First-principles data

Task: estimate the PBE result for the (110) surface of zinc-blende SiGe [F-43m] (15.9 Å film, hydrogen-capped).
Answer: surface energy relative to the bulk and H2 molecules 0.262 J/m²

Q: What does r²SCAN+D3(BJ) give for zinc-blende CSi(110) surface (H-terminated 9.2 Å slab) (remark: doubtful: it includes the strain energy of another functional's geometry)?
A: The surface energy relative to the bulk and H2 molecules is 0.137 J/m².

Task: estimate the PBE result for the (001) surface of diamond cubic Si [Fd-3m] (5.5 Å film, hydrogen-capped).
Answer: surface energy relative to the bulk and H2 molecules 0.466 J/m²

Q: What does PBEsol give for the (110) surface of Ge [Ia-3] (4.9 Å film, hydrogen-capped)?
A: The surface energy relative to the bulk and H2 molecules is 0.373 J/m².